Calculated properties

Crystal, Symmetry, System, Theory, r2SCAN superconducting critical temperature from the anisotropic Eliashberg equations with any spin–orbit coupling (SOC) correction applied [K]
C3Nb2Zr2, "C2/m, monoclinic", -, anisotropic Eliashberg theory in r2SCAN, 0.0
Sc5Si6, "Cmmm, orthorhombic", -, anisotropic Eliashberg theory in r2SCAN, 0.0
InPdSr, "Pnma, orthorhombic", -, anisotropic Eliashberg theory in r2SCAN, 0.0
Cu5Ti, "P-62m, hexagonal", spin-orbit: if heavy, anisotropic Eliashberg theory in r2SCAN, 0.5
AlMoSi, "P3_212, trigonal", -, anisotropic Eliashberg theory in r2SCAN, 0.5
NTiV, "P4/nmm, tetragonal", -, anisotropic Eliashberg theory in r2SCAN, 2.8
Ga9KNi2, "P-62m, hexagonal", spin-orbit: if heavy, anisotropic Eliashberg theory in r2SCAN, 1.3
CuOZr3, "Cmcm, orthorhombic", -, anisotropic Eliashberg theory in r2SCAN, 4.6